First-principles data

Calculations on Cr2Hf2C3 [C2/m, no. 12] with r²SCAN yield a largest atomic moment of 1.23 μB, a magnetisation of 0.00 T, a size of the spin polarisation at Fermi level of 0.00 % and a lead of parallel spins over the best other order of -31 meV per magnetic atom.